First-principles data

An O atom (bonded to 1 In, 1 Ga and 1 Zn; to 2 In, 1 Ga and 1 Zn without the defect; 2.82 Å from the defect) at an O vacancy holding two H (charge 0; as two H on metals; the missing O was bonded to 2 In and 1 Ga; nearest metals Ga at 1.8 Å, In at 2.3 Å, In at 2.4 Å, Ga at 3.2 Å and Ga at 3.4 Å) in amorphous InGaZnO4 of low density (5.24 g/cm³) was studied in r2SCAN (remark: not checked against measurements; a learned potential made the glass; with the core hole its sign may differ), where its initial-state O 1s binding-energy shift (relative to its element's mean in the defect-free film) equals 0.39 eV and its initial-state O 1s binding-energy shift (relative to the same atom without the defect) equals -0.14 eV. Germanium replacing antimony at the intrinsic stacking fault on the (111) plane in AlSb (F-43m) (charge -1, relative to its site in the bulk on the polar fault's lower-energy side) was studied in HSE06 on r2SCAN geometries (VASP) (remark: not checked against measurements; uncertain by about 0.005 eV from the potential step across the fault), where its site energy (0.5 Å from the fault's middle towards the anion face, in hexagonal stacking) equals 0.027 eV, its site energy (3.1 Å from the fault's middle towards the cation face, in hexagonal stacking) equals 0.020 eV and its site energy (4.0 Å from the fault's middle towards the anion face, in cubic stacking) equals 0.007 eV. the gas-phase dissociative ionization e⁻ + IrMe(CO) → IrMe + CO⁺ + 2 e⁻ was studied in ωB97M-V//ωB97X-D3(BJ) (remark: not checked against measurements; includes a large, rough spin-orbit shift), where its thermochemical threshold energy at 0 K equals 16.10 eV. Within harmonic transition-state theory on r2SCAN+rVV10//rev-vdW-DF2, the reaction CH2OH* → CHOH* + H* on Ni-terminated δ-Ni2Si(100) (axes b < a < c) (remark: the same calculation in rev-vdW-DF2 missed its lab check on barriers) is found to have a log10 of the forward rate constant in s⁻¹ (200 °C) of 8.0, a log10 of the forward rate constant in s⁻¹ (300 °C) of 9.0, a log10 of the forward rate constant in s⁻¹ (400 °C) of 9.6 and a log10 of the backward rate constant in s⁻¹ (300 °C, per site at unit coverages) of 10.7.